Crystal & Space group & Case & Theory & Result \\
\hline
Mo$_3$HfSe$_2$Te$_6$ & #156 & chlorine substituting for tellurium (ClTe) (site 5 of 6), 1 out of 24 & rVV10 & substitution energy E$_{sub}$ -0.3 eV \\
Au-Cu compound AuCu$_2$ & #194 & neutral vacancy on the copper sublattice (VCu) (12-fold site), supercell of 36 atoms & DFT (PBEsol) & density of states N(E) averaged over approximately E$_F$ ± 0.4 eV 0.320 states/eV per atom \\
AlGaNP(110) & #26 & 12.1-Å-thick slab & r2SCAN meta-GGA & surface energy γ 0.8 J m⁻² \\
AgIn2AsTe2 & I-4m2 & - & HSE06 hybrid DFT & calculated energy band gap 0.5 eV \\